Relaxed structures from a DFT study of the step Pt(MeCp)Me3 → Pt(MeCp)Me2* + Me* on Ru(0001), with a quarter layer of O in hcp hollows (2×2)

They can include metastable forms, forms that only their symmetry keeps from distorting, and reference structures, such as a clean host or a free molecule. Many lattices were held, and may come from another functional. Learned potentials proposed many of the starting structures, and made any amorphous part.

A slab (9 C, 16 H, 4 O, 1 Pt and 64 Ru atoms), relaxed in r2SCAN+rVV10 with the first 32 atoms held:
94
Lattice="10.788 0 0 -5.394 9.3427 0 0 0 23" pbc="T T F"
Ru 0 1.557 4.75
Ru 2.697 1.557 4.75
Ru 5.394 1.557 4.75
Ru 8.091 1.557 4.75
Ru -1.348 3.893 4.75
Ru 1.348 3.893 4.75
Ru 4.045 3.893 4.75
Ru 6.743 3.893 4.75
Ru -2.697 6.228 4.75
Ru 0 6.228 4.75
Ru 2.697 6.228 4.75
Ru 5.394 6.228 4.75
Ru -4.045 8.564 4.75
Ru -1.348 8.564 4.75
Ru 1.348 8.564 4.75
Ru 4.045 8.564 4.75
Ru 1.348 0.779 6.876
Ru 4.045 0.779 6.876
Ru 6.743 0.779 6.876
Ru 9.44 0.779 6.876
Ru 0 3.114 6.876
Ru 2.697 3.114 6.876
Ru 5.394 3.114 6.876
Ru 8.091 3.114 6.876
Ru -1.348 5.45 6.876
Ru 1.348 5.45 6.876
Ru 4.045 5.45 6.876
Ru 6.743 5.45 6.876
Ru -2.697 7.786 6.876
Ru 0 7.786 6.876
Ru 2.697 7.786 6.876
Ru 5.394 7.786 6.876
Ru 2.701 1.538 9.033
Ru 8.088 1.535 9.023
Ru 0.002 1.559 8.973
Ru 5.397 1.555 8.957
Ru -1.319 3.887 9.018
Ru 1.318 3.91 9.046
Ru 4.065 3.901 9.032
Ru 6.719 3.903 9.022
Ru -2.685 6.223 8.973
Ru 0.02 6.206 9.021
Ru 2.696 6.225 8.975
Ru 5.403 6.209 9.013
Ru -4.024 8.567 9.012
Ru -1.369 8.583 9.024
Ru 1.366 8.579 9.022
Ru 4.03 8.573 9.008
Ru 8.086 3.114 11.024
Ru -0.003 7.791 11.025
Ru 1.432 0.723 11.092
Ru 3.969 0.727 11.107
Ru 6.82 0.732 11.113
Ru 9.343 0.728 11.092
Ru 2.692 3.121 11.071
Ru 5.406 3.205 11.102
Ru -1.3 5.423 11.068
Ru 4.139 5.406 11.093
Ru 6.659 5.395 11.102
Ru 5.395 7.786 11.061
Ru -2.691 7.887 11.102
Ru 2.692 7.89 11.093
Ru -0.01 3.208 11.161
Ru 1.265 5.408 11.162
O -0.023 1.487 12.229
O -2.71 6.237 12.248
O 2.749 6.275 12.232
O 5.389 1.561 12.265
H 3.566 2.814 13.057
C 5.399 7.787 13.202
H -0.817 6.507 13.547
Pt 0.672 4.244 13.633
H -2.039 4.484 13.573
H 4.508 7.268 13.569
H 6.295 7.282 13.577
H 5.378 8.818 13.569
H -1.522 2.774 13.772
C 2.813 3.115 13.793
H 0.924 6.864 13.822
C -1.322 3.814 14.047
H 1.606 1.251 14.064
C 0.093 6.196 14.06
H 3.475 5.184 14.333
C 1.859 2.247 14.4
C 2.847 4.33 14.539
H -1.415 3.933 15.132
H -0.102 6.213 15.136
C 1.329 2.894 15.544
C 1.936 4.186 15.62
H -0.372 1.675 15.994
H 1.732 4.929 16.379
C 0.351 2.316 16.504
H -0.192 3.096 17.041
H 0.871 1.702 17.247

A slab (9 C, 16 H, 4 O, 1 Pt and 64 Ru atoms), relaxed in rev-vdW-DF2 with the first 32 atoms held:
94
Lattice="10.788 0 0 -5.394 9.3427 0 0 0 23" pbc="T T F"
Ru 0 1.557 4.75
Ru 2.697 1.557 4.75
Ru 5.394 1.557 4.75
Ru 8.091 1.557 4.75
Ru -1.348 3.893 4.75
Ru 1.348 3.893 4.75
Ru 4.045 3.893 4.75
Ru 6.743 3.893 4.75
Ru -2.697 6.228 4.75
Ru 0 6.228 4.75
Ru 2.697 6.228 4.75
Ru 5.394 6.228 4.75
Ru -4.045 8.564 4.75
Ru -1.348 8.564 4.75
Ru 1.348 8.564 4.75
Ru 4.045 8.564 4.75
Ru 1.348 0.779 6.876
Ru 4.045 0.779 6.876
Ru 6.743 0.779 6.876
Ru 9.44 0.779 6.876
Ru 0 3.114 6.876
Ru 2.697 3.114 6.876
Ru 5.394 3.114 6.876
Ru 8.091 3.114 6.876
Ru -1.348 5.45 6.876
Ru 1.348 5.45 6.876
Ru 4.045 5.45 6.876
Ru 6.743 5.45 6.876
Ru -2.697 7.786 6.876
Ru 0 7.786 6.876
Ru 2.697 7.786 6.876
Ru 5.394 7.786 6.876
Ru 2.699 1.542 9.038
Ru 8.088 1.538 9.026
Ru 0.002 1.559 8.982
Ru 5.397 1.556 8.968
Ru -1.323 3.888 9.024
Ru 4.06 3.901 9.038
Ru 6.722 3.903 9.025
Ru -2.685 6.223 8.98
Ru 0.019 6.209 9.026
Ru 2.696 6.225 8.984
Ru 5.401 6.212 9.017
Ru -4.028 8.568 9.017
Ru -1.367 8.581 9.027
Ru 1.363 8.577 9.026
Ru 4.032 8.572 9.012
Ru 1.321 3.907 9.053
Ru 8.086 3.114 11.039
Ru -0.003 7.791 11.039
Ru 1.428 0.725 11.104
Ru 3.974 0.73 11.118
Ru 6.816 0.735 11.125
Ru 9.347 0.732 11.103
Ru 2.691 3.122 11.093
Ru 5.406 3.2 11.113
Ru -1.303 5.425 11.083
Ru 4.134 5.409 11.105
Ru 6.666 5.399 11.114
Ru 5.394 7.787 11.082
Ru -2.692 7.879 11.114
Ru 2.69 7.886 11.104
Ru -0.013 3.203 11.18
Ru 1.267 5.412 11.179
O -0.024 1.483 12.261
O 5.39 1.561 12.295
O -2.709 6.237 12.282
O 2.75 6.278 12.263
H 3.598 2.807 13.084
C 5.401 7.786 13.228
H -2.047 4.471 13.605
H -0.81 6.515 13.588
H 4.504 7.261 13.595
H 6.306 7.28 13.601
H 5.377 8.825 13.596
Pt 0.679 4.237 13.653
H -1.518 2.755 13.836
C 2.831 3.109 13.816
H 0.94 6.863 13.9
H 1.635 1.225 14.092
C -1.323 3.807 14.095
C 0.095 6.193 14.118
C 1.882 2.23 14.43
H 3.484 5.194 14.36
C 2.856 4.33 14.565
H -1.41 3.948 15.186
H -0.12 6.192 15.199
C 1.345 2.875 15.578
C 1.943 4.178 15.649
H -0.331 1.607 16.043
H 1.734 4.926 16.415
C 0.374 2.287 16.546
H -0.201 3.067 17.068
H 0.911 1.702 17.313

A slab (9 C, 16 H, 4 O, 1 Pt and 64 Ru atoms), relaxed in PBEsol with the first 32 atoms held:
94
Lattice="10.788 0 0 -5.394 9.3427 0 0 0 23" pbc="T T F"
Ru 0 1.557 4.75
Ru 2.697 1.557 4.75
Ru 5.394 1.557 4.75
Ru 8.091 1.557 4.75
Ru -1.348 3.893 4.75
Ru 1.348 3.893 4.75
Ru 4.045 3.893 4.75
Ru 6.743 3.893 4.75
Ru -2.697 6.228 4.75
Ru 0 6.228 4.75
Ru 2.697 6.228 4.75
Ru 5.394 6.228 4.75
Ru -4.045 8.564 4.75
Ru -1.348 8.564 4.75
Ru 1.348 8.564 4.75
Ru 4.045 8.564 4.75
Ru 1.348 0.779 6.876
Ru 4.045 0.779 6.876
Ru 6.743 0.779 6.876
Ru 9.44 0.779 6.876
Ru 0 3.114 6.876
Ru 2.697 3.114 6.876
Ru 5.394 3.114 6.876
Ru 8.091 3.114 6.876
Ru -1.348 5.45 6.876
Ru 1.348 5.45 6.876
Ru 4.045 5.45 6.876
Ru 6.743 5.45 6.876
Ru -2.697 7.786 6.876
Ru 0 7.786 6.876
Ru 2.697 7.786 6.876
Ru 5.394 7.786 6.876
Ru 5.396 1.556 8.944
Ru 2.7 1.538 9.011
Ru 8.087 1.537 8.999
Ru 0.003 1.559 8.959
Ru -1.32 3.888 9
Ru 1.321 3.908 9.024
Ru 4.063 3.899 9.01
Ru 6.719 3.901 9
Ru -2.683 6.221 8.958
Ru 0.018 6.206 9.002
Ru 2.696 6.225 8.959
Ru 5.402 6.208 8.99
Ru -4.025 8.567 8.989
Ru -1.367 8.58 9.001
Ru 1.364 8.577 8.998
Ru 4.03 8.572 8.985
Ru 8.084 3.114 10.992
Ru -1.301 5.422 11.039
Ru -0.003 7.791 10.992
Ru 5.394 7.786 11.022
Ru 1.429 0.72 11.052
Ru 3.973 0.725 11.067
Ru 6.817 0.735 11.071
Ru 9.344 0.729 11.051
Ru 2.69 3.119 11.052
Ru -0.009 3.206 11.122
Ru 5.405 3.202 11.066
Ru 1.267 5.411 11.124
Ru 4.137 5.409 11.053
Ru 6.662 5.396 11.063
Ru -2.692 7.88 11.063
Ru 2.69 7.892 11.052
O -0.024 1.483 12.176
O 5.392 1.558 12.215
O -2.715 6.238 12.204
O 2.751 6.283 12.179
H 3.49 2.744 12.91
C 5.402 7.784 13.142
H -0.851 6.515 13.487
H 4.501 7.266 13.515
H 6.305 7.269 13.517
H 5.388 8.824 13.514
H -1.584 2.852 13.583
C 2.733 3.118 13.648
Pt 0.673 4.266 13.575
H -2.023 4.61 13.605
H 0.905 6.899 13.72
H 1.468 1.296 14.02
C -1.32 3.851 13.978
C 0.083 6.214 13.988
H 3.515 5.175 14.126
C 1.78 2.295 14.33
C 2.86 4.342 14.381
H -1.386 3.831 15.083
H -0.091 6.25 15.079
C 1.346 2.979 15.5
C 2.004 4.249 15.514
H -0.339 1.781 16.085
H 1.866 5.024 16.272
C 0.409 2.458 16.528
H -0.12 3.274 17.048
H 0.963 1.884 17.294
